Relaxed structures from a DFT study of Zn substituting for Ru at the Σ3 (111)[1-10] symmetric tilt grain boundary in CsCl-type RuAl

They can include metastable forms and reference structures, such as a clean host or a free molecule. Learned potentials proposed many of the starting structures, and made any amorphous part.

A bicrystal and its third vector (Al56Ru55Zn), relaxed in r2SCAN:
112
Lattice="8.4373 0 0 4.2186 7.3069 -0.0001 0 -0.0003 24.9826" pbc="T T T"
Al 4.218 1.217 -0.001
Al 8.438 1.217 -0.001
Al 6.328 4.871 -0.001
Ru 2.109 0 1.155
Ru 4.216 3.655 1.163
Ru 8.44 3.655 1.163
Ru 10.547 7.303 1.163
Al 2.109 2.43 1.957
Al 6.328 2.435 1.959
Al 4.223 6.091 1.957
Al 8.433 6.091 1.957
Ru 4.221 1.219 2.607
Ru 8.434 1.219 2.607
Ru 6.328 4.868 2.607
Ru 10.546 4.871 2.596
Al 2.11 0 3.748
Al 6.328 0.001 3.756
Al 4.219 3.653 3.756
Al 8.437 3.653 3.757
Ru 2.11 2.434 4.484
Ru 6.328 2.436 4.488
Ru 4.22 6.09 4.484
Ru 8.437 6.09 4.484
Al 4.222 1.22 5.362
Al 8.435 1.22 5.362
Al 6.328 4.868 5.363
Al 10.547 4.871 5.356
Ru 2.109 0 6.236
Ru 4.212 3.658 6.243
Ru 8.445 3.658 6.243
Ru 10.547 7.299 6.243
Al 2.11 2.43 7.119
Al 6.328 2.436 7.11
Al 4.224 6.092 7.119
Al 8.433 6.093 7.119
Ru 4.213 1.215 7.99
Ru 8.444 1.215 7.99
Ru 6.328 4.879 7.99
Ru 10.547 4.872 7.993
Al 2.109 0.001 8.726
Al 6.328 0.004 8.736
Al 4.221 3.652 8.736
Al 8.435 3.653 8.737
Ru 6.328 2.437 9.814
Ru 2.11 2.411 9.9
Ru 4.24 6.102 9.901
Ru 8.416 6.104 9.9
Al 4.273 1.25 10.488
Al 8.384 1.25 10.489
Al 6.329 4.81 10.489
Al 10.546 4.872 10.532
Zn 2.11 0.001 11.248
Ru 4.212 3.659 11.35
Ru 8.445 3.658 11.352
Ru 10.548 7.299 11.35
Al 2.109 2.355 12.527
Al 6.328 2.436 12.454
Al 4.29 6.131 12.528
Al 8.367 6.131 12.527
Ru 2.11 0.001 13.704
Ru 6.327 0.006 13.662
Ru 4.222 3.651 13.661
Ru 8.432 3.652 13.663
Al 4.21 1.213 14.448
Al 8.446 1.213 14.448
Al 6.327 4.882 14.448
Al 10.546 4.872 14.466
Ru 6.328 2.436 15.09
Ru 2.109 2.459 15.132
Ru 4.198 6.078 15.133
Ru 8.457 6.077 15.133
Al 2.109 0 16.24
Al 6.328 0 16.257
Al 4.219 3.654 16.258
Al 8.437 3.653 16.258
Ru 4.219 1.219 16.987
Ru 8.436 1.219 16.987
Ru 6.328 4.87 16.987
Ru 10.547 4.871 17.008
Al 2.109 2.433 17.865
Al 6.327 2.436 17.858
Al 4.221 6.09 17.865
Al 8.435 6.09 17.865
Ru 2.109 0 18.737
Ru 6.328 0.001 18.745
Ru 4.219 3.653 18.744
Ru 8.436 3.652 18.745
Al 4.218 1.217 19.619
Al 8.438 1.217 19.619
Al 6.328 4.872 19.619
Al 10.546 4.871 19.625
Ru 2.109 2.435 20.496
Ru 6.328 2.435 20.494
Ru 4.218 6.089 20.496
Ru 8.436 6.089 20.496
Al 2.109 0 21.227
Al 6.328 -0.001 21.232
Al 4.218 3.653 21.232
Al 8.437 3.653 21.232
Ru 4.219 1.217 22.372
Ru 8.437 1.217 22.372
Ru 6.328 4.87 22.372
Ru 10.547 4.871 22.375
Al 2.109 2.435 23.025
Al 6.328 2.435 23.023
Al 4.219 6.088 23.025
Al 8.437 6.088 23.025
Ru 2.109 -0.001 23.819
Ru 4.218 3.653 23.825
Ru 8.438 3.653 23.825
Ru 10.547 7.306 23.825
Al 10.547 4.871 24.976

A bicrystal and its third vector (Al28Ru27Zn), relaxed in r2SCAN:
56
Lattice="4.2186 0 0 0 7.3069 0.002 0.0001 0.0067 25.0032" pbc="T T T"
Ru 2.11 0.001 1.154
Ru 0 3.658 1.162
Al 2.11 2.434 1.955
Al 0.001 6.094 1.952
Ru 0.001 1.221 2.605
Ru 2.11 4.871 2.598
Al 2.11 0.002 3.748
Al 0.001 3.654 3.755
Ru 2.11 2.436 4.483
Ru 0.001 6.091 4.48
Al 0.001 1.222 5.355
Al 2.11 4.869 5.355
Ru 0.001 3.662 6.241
Ru 2.11 7.302 6.237
Al 2.11 2.434 7.108
Al 0.001 6.094 7.116
Ru 0.001 1.215 7.979
Ru 2.11 4.881 7.991
Al 2.11 0.004 8.727
Al 0.001 3.651 8.739
Ru 2.11 2.408 9.851
Ru 0.001 6.122 9.92
Al 0.001 1.272 10.446
Al 2.11 4.807 10.495
Zn 2.11 7.286 11.272
Ru 0.001 3.657 11.372
Al 2.11 2.376 12.515
Al 0.002 6.167 12.562
Ru 2.11 0.007 13.724
Ru 0.001 3.665 13.679
Al 0.001 1.228 14.461
Al 2.11 4.884 14.482
Ru 2.11 2.466 15.145
Ru 0 6.093 15.178
Al 2.109 0.02 16.26
Al 0.001 3.67 16.276
Ru 0 1.238 17.015
Ru 2.11 4.889 17.026
Al 2.11 2.452 17.88
Al 0 6.107 17.885
Ru 2.11 0.018 18.758
Ru 0 3.669 18.766
Al 0 1.233 19.643
Al 2.11 4.889 19.643
Ru 2.11 2.453 20.514
Ru 0 6.105 20.514
Al 2.11 0.016 21.248
Al 0 3.67 21.255
Ru 0 1.233 22.39
Ru 2.11 4.89 22.388
Al 2.11 2.454 23.045
Al 0 6.103 23.046
Ru 2.11 0.017 23.839
Ru 0 3.668 23.846
Al 0.001 1.227 25
Al 2.11 4.881 24.995

A bicrystal and its third vector (Al14Ru13Zn), relaxed in r2SCAN:
28
Lattice="4.2186 0 -0.0001 2.1093 3.6535 0.0001 -0.0004 0.0012 25.0869" pbc="T T T"
Ru 2.107 0.004 1.156
Al 2.107 2.44 1.953
Ru 4.216 1.222 2.599
Al 2.107 0.004 3.754
Ru 2.107 2.44 4.477
Al 4.217 1.222 5.348
Ru 2.107 0.004 6.241
Al 2.107 2.44 7.103
Ru 4.217 1.222 7.984
Al 2.107 0.004 8.735
Ru 2.107 2.44 9.936
Al 4.217 1.222 10.414
Zn 2.107 0.005 11.332
Al 2.108 2.44 12.627
Ru 2.108 0.005 13.788
Al 4.217 1.222 14.559
Ru 2.108 2.44 15.267
Al 2.108 0.004 16.332
Ru 4.217 1.222 17.111
Al 2.108 2.44 17.962
Ru 2.108 0.004 18.838
Al 4.217 1.222 19.725
Ru 2.108 2.44 20.594
Al 2.108 0.004 21.329
Ru 4.217 1.222 22.462
Al 2.108 2.44 23.124
Ru 2.108 0.005 23.924
Al 4.217 1.222 25.074
